Simulation summary

Crystal	Space group	Case	Method	Result
MoCl6	P-31m, no. 162	at p = 0.5 GPa	PBE0	calculated direct gap E_g,dir 2.665 eV
B27-titanium monoboride	-	-	PBEsol+DMFT	largest paramagnetic-state d-shell local moment at long times 0.117 μB; instantaneous d-shell moment (maximum over sites) 1.576 μB; quasi-particle mass in units of the bare band mass 1.145